Compound, Space group, Method, Result
Ta3Nb5, P4/mmm, r2SCAN, nearest neighbours (Nb–Nb) 2.85 Å; nearest neighbours (Ta–Nb) 2.86 Å
rock-salt EuSe, -, r2SCAN+rVV10, nearest neighbours (Eu–Se) 3.04 Å
Pd8ZnIn2, C2/m, r2SCAN, nearest neighbours (Pd–Zn) 2.61 Å; nearest neighbours (Pd–In) 2.68 Å; nearest neighbours (Pd–Pd) 2.70 Å
LiDyP4O12, C2/c, r2SCAN, nearest neighbours (P–O) 1.49 Å; nearest neighbours (Li–O) 1.96 Å; nearest neighbours (Dy–O) 2.28 Å
FeNi12Ga3, P4/mmm, r2SCAN, nearest neighbours (Fe–Ni) 2.47 Å; nearest neighbours (Ni–Ni) 2.47 Å; nearest neighbours (Ni–Ga) 2.50 Å
Ti3FeRu2, P4/mmm, r2SCAN, nearest neighbours (Ti–Fe) 2.60 Å; nearest neighbours (Ti–Ru) 2.64 Å
AgZn2Cl5, Cmcm, r2SCAN+rVV10, nearest neighbours (Zn–Cl) 2.19 Å; nearest neighbours (Ag–Cl) 2.47 Å
C10H16N10OS2, P-1, r2SCAN+rVV10, nearest neighbours (H–O) 0.97 Å; nearest neighbours (H–N) 1.02 Å; nearest neighbours (C–H) 1.08 Å; nearest neighbours (C–N) 1.29 Å; nearest neighbours (C–S) 1.70 Å
K6ZnS4, P63mc, r2SCAN+rVV10, nearest neighbours (Zn–S) 2.41 Å; nearest neighbours (K–S) 3.10 Å
CsV(SO4)2, R-3, r2SCAN+U, nearest neighbours (S–O) 1.45 Å; nearest neighbours (V–O) 2.01 Å; nearest neighbours (Cs–O) 3.10 Å
AgZnAl14, Amm2, r2SCAN, nearest neighbours (Al–Al) 2.80 Å; nearest neighbours (Zn–Al) 2.80 Å; nearest neighbours (Ag–Al) 2.81 Å
Hf6AgAs2, P-62m, r2SCAN, nearest neighbours (Hf–Ag) 2.69 Å; nearest neighbours (Hf–As) 2.79 Å